SevenNet-l3i5 (machine-learned potential) run on As2 Cd2 O8 Sr1 (space group No. 148) finished: elastic stiffness c44 = 25.91 GPa, highest Gamma-point phonon wavenumber of the calculated cell = 841.7 1/cm, Poisson's ratio (Voigt–Reuss–Hill average) = 0.408, longitudinal wave speed c_L in a polycrystal = 3.877 km s⁻¹, polycrystalline shear wave velocity = 1.527 km s⁻¹, Debye temperature derived from elastic moduli = 216.0 K
r²SCAN run on Au1 Fe1 Pd4 (space group No. 47) finished: average DOS within approximately ±0.4 eV of the Fermi level = 0.727 states/eV per atom, spin polarisation of the electronic states near the Fermi level = -36.45 %, max. atomic spin moment m_s = 3.523 μB